DFT results

Crystal  Space group  Theory  Volume scaling exponent of the magnetic moment  B [GPa]
BaLaSi  Pnma  r2SCAN  1.39  35.2
La-In compound LaIn2  No. 74  r2SCAN  0.27  56.7
MnSnS2 (manganese tin sulfide)  No. 166  r2SCAN  0.59  59.3
Mg-Mn-Ir-Ga compound MgMnIr4Ga2  No. 123  r2SCAN  0.61  222